Simulation summary

We ran vdW-DF2 on the (101) surface of Y2RuF2 (I4/mmm) (13.5 Å film) (remark: doubtful: it includes the strain energy of another functional's geometry) and found that its surface formation energy is 1.1 J/m^2.
We ran HSE06 on the (110) surface of K2LaO6At (Fm-3m) (6.1 Å film) and found that its calculated minimum direct energy gap is 2.782 eV.
When Pt4Rh4Ti3ScMg4 (P-42m) is calculated with PBEsol, the electronic DOS in a window of about ±0.4 eV centered on the Fermi energy is 0.566 states/eV per atom.
When the (100) surface of Mn3B4 (Immm) (5.8 Å film) is calculated with r²SCAN (remark: doubtful), the electron work function is 4.5 eV.
When v_Ag⁰ (site 3 of 3) in Al3ZnAg4Ca2 (P-4m2) (supercell size: 30 atoms) is calculated with HSE06, the electronic DOS in a window of about ±0.4 eV centered on the Fermi energy is 0.405 states/eV per atom.
When the (11-20) surface of Ti3TaGa2C2 (P3m1) (6.1 Å film) is calculated with r²SCAN, the electron work function is 3.3 eV.
We ran r²SCAN on Al substituting for As in Sc4GeAsTe2 (P2/m) (1 in 4) and found that its unit cell dimension a is 6.943 Å, its b-axis length is 4.013 Å, its c-axis lattice parameter is 7.084 Å, its mean dopant-site bond length (CN = 6) is 2.780 Å and its per-atom volume change ΔV/V_0 is 0.802 %.
When TiNiAl5 (R3m) is calculated with r²SCAN, the electronic DOS in a window of about ±0.4 eV centered on the Fermi energy is 0.492 states/eV per atom.